First-principles data

## Ca1 S4 Y2(101) slab (Pnma)
r2SCAN results
surface energy: 0.72 J/m²

## As4 Be1 Sn2 Zn1 (I$\bar{4}$)
r2SCAN+rVV10 results
energy of formation: -0.25 eV per atom

## As4 Ga2 Si1 Zn1 (I$\bar{4}$2m)
the Wannier-Mott model (on r2SCAN's masses and permittivity) results
remark: by the Wannier-Mott model
calculated binding energy of the exciton that the optical gap counts: 0.01 eV

## Al1 Ga2 In1 O6 (C2/c)
a learned potential, on slabs that it relaxed and DFT didn't results
mean surface energy of the equilibrium shape, from slabs that a learned potential relaxed and DFT didn't: 1.34 J/m²
share of the equilibrium shape on its main form of face, from slabs that a learned potential relaxed and DFT didn't: 28 %
flatness of the equilibrium shape, from slabs that a learned potential relaxed and DFT didn't: 1.11
elongation of the equilibrium shape, from slabs that a learned potential relaxed and DFT didn't: 1.06
sphericity of the equilibrium shape, from slabs that a learned potential relaxed and DFT didn't: 0.92

## Pd4 Sn1 (Cmmm)
r2SCAN results
calculated band gap: 0.00 eV

## B1 S3 Tl3 (P2$_1$/m)
HSE06 results
calculated least direct gap: 1.83 eV

## beta-Ca2SiO4 (P21/c)
an estimate of Eu²⁺'s light (r2SCAN+U ΔSCF and a learned potential's force constants, scaled to measurement) results
estimated energy of Eu²⁺'s 5d-4f emission: 1.83 eV

## Ag2 Mg1 Se4 Sn1 (I$\bar{4}$2m)
an optimally tuned hybrid with spin-orbit coupling results
calculated band gap: 1.32 eV

## As2Te (P-3m1)
HSE06 results
calculated band gap: 0.00 eV

## defect chalcopyrite MnGa$_2$S$_4$, gap: HSE06, wavelength: 589, thickness: 500
r2SCAN with independent particles and HSE06's gap, at long wavelengths results
long-wave refractive index by independent particles: 2.29
long-wave birefringence by independent particles: 0.019

## Rb2 S4 Sn1 Zn1 (I$\bar{4}$)
HSE06 results
energy of formation: -0.99 eV per atom

## Ga1 Mg1 O4 V1 (P4$_1$22)
r2SCAN+U results
shear modulus: 95 GPa
Young's modulus: 244 GPa

## α-BaAl$_2$Ge$_2$
r2SCAN results
density: 4.64 g/cm³
energy above competing phases: -116 meV/atom
cohesive energy: 3.89 eV/atom
states at Fermi level: 0.05 per eV per atom

## CaAgP (P-62m)
r2SCAN results
bulk modulus: 73 GPa

## Cs1 Cu1 Mg1 S2 (I$\bar{4}$m2)
HSE06 results
calculated band gap: 3.08 eV

## K1 Pd1 Sn3(001) slab (I4mm)
r2SCAN results
adsorption energy of whole CO2 in r2SCAN: -0.58 eV

## Cu1 Ge3 Pr2 (Fmmm)
r2SCAN+rVV10 results
energy of formation: -0.82 eV per atom

## Al1 Bi2 In1 (I$\bar{4}$2d)
r2SCAN+rVV10 results
density: 6.69 g/cm³
energy above competing phases: 13 meV/atom
cohesive energy: 2.87 eV/atom
states at Fermi level: 0.00 per eV per atom

## CuBe2GaS4 (I-42m)
DD-r2SCANH with spin-orbit coupling results
calculated band gap: 3.71 eV

## C2 Nb1 Ti3 (R$\bar{3}$m), S$_{\mathrm{i}}$
r2SCAN results
binding energy of one added S atom: 2.91 eV
volume that one added S atom takes up: 14.2 Å³
change of the cell's net moment with one S atom added: 0.00 μB

## La2 O6 S1 (C2/c)
HSE06 results
calculated least direct gap: 7.00 eV
calculated band gap with spin-orbit coupling: 6.78 eV
lab value: band gap 5.3 eV (monoclinic)

## Al1 As7 C8 Ta16 (P$\bar{6}$m2)
r2SCAN results
volume: 14.2 Å³ per atom

## La1 Ni1 (Cmcm)
r2SCAN results
volume: 22.7 Å³ per atom

## Sr2GaIrO6 (C2/m)
r2SCAN results
remark: the magnetic order is undecided
largest atomic moment: 0.81 μB
magnetisation: 0.20 T
size of the spin polarisation at Fermi level: 100 %
lead of parallel spins over the best other order: 0.0 meV per magnetic atom